Computed values

Within GGA-PBEsol, rhombohedral AlBN2 (#160) (-0.5% uniaxial strain along [0001]) is found to have a calculated band gap of 3.0 eV.
hexagonal delafossite CuScO2 was studied in r²SCAN, where its calculated band gap equals 2.6 eV. As measured, CuScO2 (phase not stated) has a band gap of 3.5 eV.
Within HSE06@PBE, a 2D sheet of In4TeSeS2 is found to have a calculated band gap of 2.0 eV.
Within LDA, orthorhombic Cs2PbCdBr6 (#25) is found to have a calculated band gap of 0.5 eV.